When ordered Mo0.25W0.75 (Immm) is calculated with HSE, the formation energy per atom is 0.0 eV/atom.